First-principles data

Compound	Space group	Theory	Shear modulus G [GPa]	Young's modulus of elasticity [GPa]
orthorhombic Sn7PbO16	Cmmm	r2SCAN+rVV10	91	237
cubic RuGe	Pm-3m	r²SCAN	75.1	204
V4CAs3	P63/mmc	r²SCAN	116	286
monoclinic TaBiCa2O6	P21	r²SCAN	62	159